compound; symmetry; case; functional; remark; directionally averaged hole effective mass (harmonic mean) [mₑ]
BaTa₂S₆; C2/m, No. 12; +2% biaxial strain in the (100) plane, other dimensions held; r2SCAN; doubtful; 0.655